DFT results

[DFT (r2SCAN)] non-crystalline In–Ga–Zn oxide with [In]:[Ga]:[Zn] = 3:1:2, O atom (bonded to 2 In and 1 Ga; 3.04 Å from the defect) at an O vacancy holding one H (charge -1; as H on metal; the missing O was bonded to 4 In; nearest metals In at 1.9 Å, In at 2.0 Å, In at 2.3 Å, In at 2.3 Å and Ga at 3.5 Å) (remark: not checked against measurements; a learned potential made the glass; metals trap two of the electrons, and in HSE06 such forms are almost never as stable as charge +1; without the cell's charged background, about 0.2 eV higher per unit of positive charge; with the core hole its sign may differ): O 1s BE shift (initial state only) vs. mean O BE of the defect-free film = -0.03 eV, O 1s BE shift (initial state only, same atom, defective minus pristine) = -0.11 eV
[r²SCAN-D4//ωB97X-D3(BJ)] gaseous ReO(OH), name: hydroxooxorhenium (remark: not checked against measurements): vertical ionization potential = 8.30 eV, ionization energy (adiabatic) = 8.26 eV, vertical electron affinity = 1.38 eV, adiabatic electron affinity E_ea = 1.59 eV, vertical detachment energy of the anion = 1.87 eV
[hybrid DFT (HSE06)] alpha-quartz silicon dioxide (P3221), vacancy on the oxygen sublattice neighboring a vacancy on the oxygen sublattice, charge +1, spin 1/2, about C1 symmetry, nucleus: Si with 2 O at 1.64 Å and 1 Si at 2.41 Å, with the most spin (remark: this charge is never the stable one): integrated spin magnetization in the atom's Voronoi volume = 0.651 electrons, s contribution to the site's PAW-sphere spin magnetisation = 0.079 electrons, p-orbital spin population in the atom's PAW sphere = 0.176 electrons, d-projected spin magnetization within the atom's PAW sphere = 0.010 electrons
[ωB97M-V//r²SCAN+rVV10] a-HfO2 slab with 6.7 surface OH per nm², trimethoxy(phenyl)silane adsorbed, in-plane cell area 1.19 nm² (remark: not checked against measurements; includes a surface proton's move; one patch of a glass that a learned potential made): adsorption energy of the intact molecule, negative when bound = -1.68 eV